Simulation summary

Compound & Space group & Case & Theory & Result \\
\hline
hexagonal CaNi$_2$Si(10$\bar{1}$0) slab & #194 & film thickness 10.3 Å & DFT-PBEsol & electronic density of states near the Fermi level (within about 0.2 eV) 0.551 states/eV per atom \\
orthorhombic ordered Zr$_{0.5}$Ti$_{0.5}$Si & #26 & Zr$_{\mathrm{Ti}}^{0}$, vs. pure elements, 32 atoms/cell & PET-MAD-S 1.6 (machine-learned potential) & energy of formation -0.43 eV \\
monoclinic hafnium(IV) oxide(001) slab & #14 & film thickness 5.2 Å & DFT-PBE & valence band maximum below the vacuum level 7.08 eV \\
wurtzite aluminum monophosphide(11$\bar{2}$0) slab & - & film thickness 7.7 Å & DFT (LDA) & valence band maximum below the vacuum level 5.83 eV \\
monoclinic W$_3$S$_5$Te & #8 & - & HSE06@PBE & calculated min. direct gap 1.721 eV \\
InGaAlSb3 & P3m1 & (11-20) surface, 6.7 Å film & PBE+D3 & valence band maximum below the vacuum level 4.56 eV \\
TaWSi4 & C2/m & - & optB88-vdW & electronic density of states near the Fermi level (within about 0.4 eV) 0.246 states/eV per atom \\
rhombohedral ordered AlP$_{0.2}$As$_{0.8}$ & #160 & - & DFT-r2SCAN & electron effective mass 0.33 m₀ \\